Simulation summary

rev-vdW-DF2 predicts that the reaction Ru(chd)* + O* → Ru(cyclo[CH2CHCHCHCHCH])* + OH* on Ru(0001) (chd: 1,3-cyclohexadiene) (remark: this method missed its lab check) has an activation barrier from reactants adsorbed at infinite separation of 1.32 eV. optB88-vdW//rev-vdW-DF2 predicts that cyclo[CCHCHCHCH]* + O* → cyclo[CCCHCHCH]* + OH* on Mo(110) (remark: the same calculation in rev-vdW-DF2 missed its lab check) has an activation barrier from reactants adsorbed at infinite separation of 1.26 eV. RPBE//rev-vdW-DF2 gives the reaction Rh(cod)(Cp)* + O* → Rh(cyclo[CCHCHCHCH])(cod)* + OH* on Rh(211) (cod: 1,5-cyclooctadiene) an activation barrier from reactants adsorbed at infinite separation of 1.13 eV. r2SCAN+rVV10//rev-vdW-DF2 predicts that CH₂C* + O* → CHC* + OH* on Ir(111) (remark: the same calculation in rev-vdW-DF2 missed its lab check) has an activation barrier from reactants adsorbed at infinite separation of 1.71 eV.